Computed values

rhombohedral AuSnBi (R3̄m, rhombohedral); PET-OMat-S (machine-learned potential) (remark: doubtful: it includes the strain energy of another functional's geometry); energy relative to the I4mm structure 15.85 meV/atom